{"compound": "(111)-oriented BCoFe surface", "space_group": "Fmmm, #69", "method": "DFT-r2SCAN", "E_surf [J/m²]": 2.7}
{"compound": "BiNi₂O₄", "space_group": "Fd-3m, #227", "method": "DFT-r2SCAN", "remark": "the magnetic order is undecided", "net magnetic moment μ [μ_B/atom]": 0.4}
{"compound": "Nd3AgSiS7", "space_group": "P63", "method": "DFT-HSE06", "density [g/cm³]": 4.98, "ΔE vs. competing phases [meV atom⁻¹]": -22}
{"compound": "1T'-TaTe₂", "system": "orbitals: Ta Te", "method": "r2SCAN+D4", "IP of the freestanding monolayer [eV]": 4.85, "vacuum level offset ΔE_vac between the two sides of an isolated layer [eV]": 0.00, "calculated band gap shift of the free-standing single layer relative to the bulk [eV]": 0.00, "net magnetic moment per unit area of a freestanding monolayer [μB per nm²]": 0, "exfoliation energy per unit area [meV/Å²]": 21.9}
{"compound": "In₂PbS₄", "space_group": "C2/m, #12", "method": "HSE06 with spin-orbit coupling where it matters, at 300 K", "density of states effective mass of holes calculated with the HSE06 hybrid functional [m_0]": 0.63}
{"compound": "O₃P₄S₆", "space_group": "P2₁/m, #11", "method": "r2SCAN+rVV10", "incompressibility [GPa]": 12}
{"compound": "Br₂₄H₃₂N₇SbTe₄", "space_group": "P-43m, #215", "method": "HSE06+D3", "calculated smallest valence-to-conduction band separation at the same k-point [eV]": 2.61, "calculated energy gap including spin-orbit interaction [eV]": 2.27, "density [g/cm³]": 3.64, "ΔE vs. competing phases [meV atom⁻¹]": 41}
{"compound": "(100)-oriented Al₂₄Ti₇W surface", "space_group": "P4/mmm, #123", "method": "DFT-r2SCAN", "E_surf [J/m²]": 1.9}
{"compound": "CO₇SiY₂", "space_group": "P-1, #2", "method": "r2SCAN+U ΔSCF, scaled to measurement", "estimated energy of the first Ce³⁺ 4f–5d absorption band [eV]": 3.61}
{"compound": "In₃S₅Tl", "space_group": "C2/m, #12", "method": "DD-r2SCANH with spin-orbit coupling", "calculated E_gap [eV]": 2.9}
{"compound": "O₄TiV₂", "space_group": "Cmmm, #65", "method": "r2SCAN+U", "atomic volume [Å³ per atom]": 11}
{"compound": "As₂CuGe", "space_group": "I-42d, #122", "method": "r2SCAN+rVV10", "surface energy of the most stable facet and termination [J/m²]": 0.74}
{"compound": "Hf₃O₁₂Sc₄", "space_group": "P-1, #2", "system": "Pt_Sc", "method": "the study of a defect (r2SCAN, against HSE06's band edges)", "formation energy of the defect with the Fermi level at mid-gap, under growth conditions that favour it [eV]": 1.80}
{"compound": "HfO₃₂Pb₈Ti₇", "space_group": "Fmm2, #42", "method": "DFT-HSE06", "heat of formation [eV/atom]": -1.9}
{"compound": "(010)-oriented SSi₂ surface", "space_group": "Cmcm, #63", "method": "r2SCAN+rVV10", "ionization potential [eV]": 5.3}
{"compound": "(001)-oriented CeRu₃Ta₂ surface", "space_group": "P4/mmm, #123", "method": "DFT-r2SCAN", "r2SCAN-calculated energy of nondissociative adsorption of H₂O [eV]": -0.78}